Computed values

With r²SCAN+D3, we obtain for chalcopyrite copper gallium telluride in I-42d, #122 a cell volume per atom of 26.8 A^3/atom.
Calculations on K3Nb2AsSe11 in Cc with r²SCANh yield an E_form of -0.88 eV per atom.
With r²SCAN+rVV10, we obtain for Heusler Pd2HfAl a cell volume per atom of 16.1 A^3/atom.
With PBE+D3, we obtain for InNbO4 in P2/c a polycrystalline shear modulus G of 61.9 GPa, a polycrystalline Young's modulus E of 165 GPa, a Poisson coefficient ν in the isotropic approximation of 0.335, an elastic tensor component C11 of 245 GPa, an elastic tensor component C12 of 139 GPa and an elastic tensor component C13 of 140 GPa.